First-principles data

According to PBEsol, InV2Nb in No. 225 has a B_0 of 147 GPa. At the r2SCAN level, Cr4YPrSi4 in No. 123 shows a B_0 of 98 GPa.